{"formula": "vapor-phase Mo(CO)5(N2) splitting into neutral Mo(CO)4(N2) and CO fragments", "xc": "PBE0-D3(BJ)//ωB97X-D3(BJ)", "remark": "not checked against measurements", "0 K bond dissociation energy [eV]": 1.69}
{"formula": "In-Ga-Zn oxide (amorphous, 4:2:3 metal atomic ratio)", "case": "In atom (bonded to 5 O; 3.70 Å from the defect) at an O vacancy holding one H (charge +1; as H on metal; the missing O was bonded to 1 In, 1 Ga and 2 Zn; nearest metals Zn at 1.8 Å, Zn at 2.1 Å, In at 2.5 Å, Ga at 2.9 Å and Zn at 3.4 Å)", "xc": "LAK on r2SCAN geometries", "remark": "such values missed their lab check, which had only other elements; a learned potential made the glass; the sign means little, as η is near 1", "¹¹⁵In quadrupole coupling C_Q (eQV_zz/h) [MHz]": 146}